First-principles data

[DFT-HSE06] CoGaRuSi (F-43m, cubic), neutral ruthenium antisite on the cobalt site, 32-atom simulation cell: density of states within about 0.4 eV of the Fermi level = 0.168 states/eV per atom
[DFT (LDA)] Mo3NbSe8 (P-6m2, hexagonal), neutral vacancy on the selenium sublattice (site 4 of 4), 36-atom simulation cell: density of states within about 0.4 eV of the Fermi level = 0.302 states/eV per atom
[optB86b-vdW] L12 Ni3Sn (Pm-3m, cubic), substitutional titanium impurity at the tin site, with 12.5% titanium: density of states within about 0.4 eV of the Fermi level = 0.795 states/eV per atom
[DFT-HSE06] NbSc2Si2 (P4/mbm, tetragonal), substitutional zirconium impurity at the niobium site, substituted fraction x = 1/6: density of states within about 0.4 eV of the Fermi level = 0.576 states/eV per atom
[TASK] Co5NiSe8 (I-4m2, tetragonal), neutral vacancy on the cobalt sublattice (6-fold site), 28-atom simulation cell: density of states within about 0.4 eV of the Fermi level = 0.595 states/eV per atom
[DFT-HSE06] TiZn (P4/mmm): density of states within about 0.4 eV of the Fermi level = 0.677 states/eV per atom
[optB86b-vdW] CoCu (P3m1, trigonal): density of states within about 0.4 eV of the Fermi level = 0.738 states/eV per atom, spin polarisation near the Fermi level = -50.95 %, largest spin moment on one atom = 1.617 μB
[DFT-PBEsol] BHf2Te (R-3m, rhombohedral), neutral vacancy on the tellurium sublattice, 28-atom simulation cell: density of states within about 0.4 eV of the Fermi level = 0.418 states/eV per atom
[MS-PBEl] AgNiRu2 (Cmmm, orthorhombic), substitutional copper impurity at the silver site, substituted fraction x = 1/9: density of states within about 0.4 eV of the Fermi level = 1.283 states/eV per atom
[HISS] AgBa2Mg3 (R-3m, rhombohedral), substitutional strontium impurity at the barium site, substituted fraction x = 1/8: density of states within about 0.4 eV of the Fermi level = 0.727 states/eV per atom
[DFT-r2SCAN] TiNb2Pt (P42/mmc), Pd substituting for Pt, 1 in 8: density of states within about 0.4 eV of the Fermi level = 0.824 states/eV per atom
[vdW-DF-cx] TiSnTaS6 (Cm): density of states within about 0.4 eV of the Fermi level = 0.330 states/eV per atom